When a neutral K vacancy in KAuF4 (I4/mcm) (24-atom cell) is calculated with GGA-PBE, the net μ_spin per cell is 1 μ_B and the largest local magnetic moment (spin contribution) is 0.086 μ_B.
We ran DFT-LDA on Cu substituting for Ni in Ni (Fm-3m) (1 in 27) (remark: doubtful) and found that its net μ_spin per cell is 15.9 μ_B.
When a neutral nickel-site vacancy in Al3Co2Ni (P-3m1, trigonal) (cell size N_atoms = 36) is calculated with GGA-PBE (remark: doubtful), the net μ_spin per cell is 3.774 μ_B.
When arsenic substituting for carbon (next to 1 Si) in C2HfSi (P3m1, trigonal) (1 out of 16) is calculated with GGA-PBE, the net μ_spin per cell is 0.998 μ_B and the largest local magnetic moment (spin contribution) is 0.128 μ_B.